Calculated properties

CoSi₂ (space group Fm-3m), cleavage fracture on a (111) plane decorated with Mo_Co substitutional defects, fluorite-type structure, 2.05 Mo per nm² or 1 per 4 primitive cells of the plane, neutral cell, cut between atomic planes 1.53 Å apart, with Si outermost on both sides by r²SCAN+rVV10 on r²SCAN geometries (remark: not checked against measurements) -> W_sep(with Mo) − W_sep(pure) per Mo atom for rigid cleavage -0.38 eV, rigid-block cohesive strength estimated at the separation of maximum traction in r2SCAN 30.0 GPa, relative shift of the maximum traction from the pure-crystal value, estimated at the opening of maximum traction in r2SCAN -5.7 %